Simulation summary

crystal; symmetry; system; method; remark; result
AlH(CH3)2F(ads) on RhAl(110) with Al/Rh termination; -; -; rev-vdW-DF2; "a pose with a barely broken bond is lower; some starts fell apart, so it may be short-lived"; d_Al–H of the adsorbed species 1.98 angstrom
aqueous cleavage of the Si-N bond of SiF3-NHSiH3 (a cluster model of silicon nitride) by acetic acid; -; 3 additional explicit waters, etchant concentration 1 mol/L, associative mechanism, alternative to the lowest-energy path located; ωB97M-V/C-PCM//B3LYP-D4; "this method missed its lab check; rough, as a constrained structure stands in for a saddle; ωB97M-V's Si-N barriers are far below those from measured etch rates"; activation free energy at 25 °C (largest rise from the reactants or any earlier minimum) 55.5 kJ/mol
a 4-atom Co cluster on bare monoclinic HfO2(-111); -; lowest form found, unreacted with the surface; r²SCAN+rVV10; "this method missed its lab check; rests on an intact structure that is metastable against reacting with the surface"; "average adatom–adatom binding energy per atom of the cluster, isolated-adatom reference (positive = attractive) 0.99 eV; detachment energy of one atom to an isolated adatom 1.24 eV"
alpha-quartz SiO2; P3221; Nb on Si's site, charge 0, spin 1/2, about C2 symmetry, nucleus: Si with 4 O at 1.61 Å, 3.22 Å from the atom with the most spin, mean of 2 alike; PBEsol on HSE06 geometries; -; Voronoi spin population of the atom 0.002 electrons
YAG (Y3Al5O12); -; C_i; HSE; "a lower state may be missing; the host's gap may be too narrow; this method missed its lab check"; "(4+/2+) defect level above the top of the valence band 2.84 eV; (4+/2+) defect level below the bottom of the conduction band 3.46 eV; (2+/+) defect level above the top of the valence band 3.54 eV; (2+/+) defect level below the bottom of the conduction band 2.76 eV; (+/0) defect level above the top of the valence band 4.03 eV; (+/0) defect level below the bottom of the conduction band 2.26 eV"
reaction Si2Cl6* → SiCl2SiCl3* + Cl* on Si-terminated CoSi2(111) precovered with 2.0 Co(Cp) per nm²; -; in-plane cell area 1.49 nm²; rev-vdW-DF2; not checked against measurements; ΔrE for separately adsorbed species -1.61 eV
bare a-InGaZnO4; -; "surface O atom (bonded to 2 Zn, and to Si of the adsorbate; 0.6 Å below the adsorbate-free surface's top heavy atom) beside reacted Si(OEt)4 (split into C6H15O3Si (on O and Zn) and C2H5O (on Zn)), surface coverage 0.86 nm⁻²"; r²SCAN+rVV10; "one small patch, and a learned potential made the glass; other products may be lower"; "minimum O–Zn bond length 1.97 angstrom; maximum O–Zn bond length 2.00 angstrom; O(surface)-Si(adsorbate) bond distance 1.61 angstrom"
Al-substituted rutile TiO2 (16-f.u. supercell, 2 Al_Ti, 1 oxygen vacancy); -; RuO2-clamped (100) epitaxial film, most stable arrangement identified, space group P1, ideal rutile axis convention, fixed-strain monodomain values at 0 K; r²SCAN+rVV10 with PBEsol's Born charges and ε∞; "this method missed its lab check; the rutile cell can't hold a distortion that may lower it; the cell is polar, so this may be a frozen ferroelectric's response; r2SCAN+rVV10 missed a lab check of how strain shifts anatase's soft mode; undoped rutile TiO2 comes out much too soft"; "field-induced polarization perpendicular to the film at 1 MV/cm, for the softer field polarity 6.01 μC/cm²; energy stored per unit volume at a through-thickness field of 1 MV/cm of the softer polarity 2.99 J/cm³"
clean (100)-oriented TiN surface; -; "MoF6 adsorbed on a full inhibitor layer of butanal (bound by butanal → C4H7O* + ½ H2; 5.6 per nm²), less one molecule per cell,, 1.78 nm² periodic slab, gas held at 10 Pa"; transition-state theory on optB88-vdW//r²SCAN+rVV10; "not checked against measurements; with estimated vibrations"; log10 of the equilibrium fractional coverage of the molecular (non-dissociated) precursor state at 400 °C, ignoring its reactions 0.0
gas-phase reaction Zr(OMe)3(OiPr) → Zr(OMe)2(OiPr) + OMe; -; -; r²SCAN-D4//PBE0-D3(BJ); not checked against measurements; enthalpy of bond dissociation at 298 K 443.2 kJ/mol
amorphous oxide of In and Ga in the atomic ratio 1:1; -; "Ga atom (bonded to 5 O; 2.91 Å from the defect) at interstitial H (charge -1; as a hydroxyl; nearest metals In at 2.7 Å, In at 2.7 Å, Ga at 2.9 Å, In at 3.0 Å and In at 3.0 Å)"; r²SCAN; "not checked against measurements; a learned potential made the glass; metals trap two of the electrons, and in HSE06 such forms are almost never as stable as charge +1; without the cell's charged background, about 0.2 eV higher per unit of positive charge; with the core hole its sign may differ"; "initial-state ΔBE(Ga 1s) vs. the Ga mean in the defect-free film -0.08 eV; defect-induced initial-state shift in the Ga 1s binding energy of the same atom 0.20 eV"
CH3CH(CH)O on the Si/Ti-terminated C54 TiSi2(131) surface (a < b < c setting); -; -; rev-vdW-DF2; -; d_C–O of the adsorbed species 1.43 angstrom